zinc monoxide (ZnO) (#216), Pt incorporated on the Zn sublattice, 1/16 substitution by PBEsol → substitutional energy 5.52 eV
hafnium iron telluride Hf6FeTe2 (#157), P incorporated on the Te sublattice, 1/6 substitution by PBEsol → substitutional energy -1.32 eV
magnesium ferrite (MgFe2O4) (#10), Mn incorporated on the Fe sublattice, 1/8 substitution by r2SCAN (remark: doubtful: it includes the strain energy of another functional's geometry) → substitutional energy -0.23 eV
intermetallic Zr2PdCu3In2 (#115), Ag incorporated on the In sublattice, 1/8 substitution by r2SCAN → substitutional energy 0.87 eV
intermetallic Ti3Pt2Zn (#51), Mg incorporated on the Ti sublattice (next to 6 Pt, 4 Ti and 2 Zn), 1/12 substitution by r2SCAN+rVV10 (remark: doubtful: it includes the strain energy of another functional's geometry) → substitutional energy 0.74 eV
CaInGe (P63/mmc), Ta substituting for Ca (next to 6 Ge), 1 in 12 by PBEsol → substitutional energy 3.35 eV
hexagonal magnesium boronitride, Ta incorporated on the Mg sublattice (3-fold site), 1/24 substitution by BEEF-vdW (remark: doubtful: it includes the strain energy of another functional's geometry) → substitutional energy 2.98 eV
barium gold tin antimonide Ba2Au3SnSb4 (#21), Y incorporated on the Ba sublattice, 1/6 substitution by PBEsol → substitutional energy 0.86 eV
Hf3STe5 (P3m1), Se substituting for Te (site 5 of 5), 1 in 20 by PET-OMat-S (machine-learned potential) (remark: doubtful: it includes the strain energy of another functional's geometry) → substitutional energy -0.71 eV
intermetallic InSn3 (#139), Cd incorporated on the In sublattice, 1/9 substitution by PBEsol → substitutional energy 0.18 eV
intermetallic NbNi5 (#216), W incorporated on the Nb sublattice, 1/4 substitution by r2SCAN → substitutional energy 1.25 eV
scandium copper hafnium sulfide ScCuHfS4 (#74), As incorporated on the S sublattice (next to 1 Cu, 1 Hf and 2 Sc), 1/16 substitution by rVV10 (remark: doubtful: it includes the strain energy of another functional's geometry) → substitutional energy 2.80 eV
lutetium stannate (Lu2Sn2O7) (#227), Y incorporated on the Lu sublattice, 1/8 substitution by r2SCAN → substitutional energy -0.32 eV
magnesium cadmium zinc selenide Mg3Cd2Zn3Se8 (#6), Ga incorporated on the Zn sublattice (site 2 of 3), 1/6 substitution by AM05 (remark: doubtful: it includes the strain energy of another functional's geometry) → substitutional energy 0.74 eV
hafnium zirconium titanium nitride Hf5ZrTi2N4 (#1), B incorporated on the N sublattice (next to 3 Hf, 2 Ti and 1 Zr), 1/12 substitution by HSE06 → substitutional energy 2.26 eV
In6AlPAs6 (#44), S incorporated on the As sublattice (site 3 of 3), 1/12 substitution by PET-OMat-S (machine-learned potential) → substitutional energy -0.45 eV
palladium tin selenide Pd5SnSe2, Ni incorporated on the Pd sublattice (10-fold site) in a sheet, 1/20 substitution by BEEF-vdW (remark: doubtful: it includes the strain energy of another functional's geometry) → substitutional energy 0.18 eV
Cd3Zn2S2Se3 (#8), As incorporated on the Se sublattice (next to 1 Cd and 3 Zn), 1/9 substitution by MACE-MPA-0+D3(BJ) (machine-learned potential) → substitutional energy 1.54 eV
intermetallic Ag3Cu3Sn2 (#99), Al incorporated on the Sn sublattice (next to 4 Ag and 8 Cu), 1/8 substitution by vdW-DF2 (remark: doubtful: it includes the strain energy of another functional's geometry) → substitutional energy -0.90 eV
barium strontium titanium selenide BaSrTiSe4 (#11), Zr incorporated on the Ti sublattice, 1/4 substitution by MACE-MPA-0 (machine-learned potential) → substitutional energy -0.18 eV
calcium silver sulfide CaAg2S2 (#164), Zn incorporated on the Ag sublattice, 1/18 substitution by MACE-MPA-0 (machine-learned potential) → substitutional energy -0.54 eV
cadmium zinc telluride CdZn2Te3 (#9), Hg incorporated on the Cd sublattice, 1/6 substitution by PBEsol → substitutional energy 0.48 eV
BaTl2S2 (R-3m), Cd substituting for Tl, 1 in 14 by HSE06 (remark: doubtful: it includes the strain energy of another functional's geometry) → substitutional energy 0.77 eV
CsCl-type uranium monoarsenide, Pb incorporated on the As sublattice, 1/16 substitution by PBEsol → substitutional energy 2.56 eV
La2Pd4As3Te (#21), Pb incorporated on the As sublattice (5-fold site), 1/9 substitution by r2SCAN-L (remark: doubtful: it includes the strain energy of another functional's geometry) → substitutional energy 0.82 eV
Na3CrH6 (R-3), Cd substituting for Cr, 1 in 7 by PBEsol → substitutional energy 2.62 eV
intermetallic MgScIrPt (#99), Zn incorporated on the Mg sublattice, 1/8 substitution by r2SCAN → substitutional energy 0.48 eV
In2Ga2AlN5 (Cm), As substituting for N (next to 2 Ga and 2 In), 1 in 25 by PBEsol → substitutional energy 2.47 eV
Ruddlesden-Popper Ba2ZrO4 (I4/mmm), Sr substituting for Ba, 1 in 10 by MACE-MPA-0 (machine-learned potential) → substitutional energy 0.02 eV
Mn5Si3-type Zr5Si3, Fe incorporated on the Si sublattice, 1/12 substitution by PBEsol → substitutional energy 2.85 eV
rock-salt InP (Fm-3m), Au substituting for In, 1 in 27 by PET-OMAD-S (machine-learned potential) → substitutional energy 0.31 eV
fcc cobalt metal, substitutional Be, 1/27 substitution by GAM → substitutional energy 0.12 eV